{"formula": "amorphous InGaZnO4 of low density (5.24 g/cm³)", "case": "O atom (bonded to 3 In; 2.74 Å from the defect) at interstitial H (charge -1; as H on metal; nearest metals In at 1.8 Å, In at 1.9 Å, Zn at 2.8 Å, Zn at 3.0 Å and Zn at 3.3 Å)", "xc": "r2SCAN", "remark": "not checked against measurements; a learned potential made the glass; usually not the lowest form at this charge; includes a lasting rearrangement of the glass; without the cell's charged background, about 0.2 eV higher per unit of positive charge; with the core hole its sign may differ", "initial-state ΔBE(O 1s) vs. the O mean in the defect-free film [eV]": -0.22, "initial-state O 1s core-level shift (CLS) from the same atom's binding energy in the pristine structure [eV]": 0.25}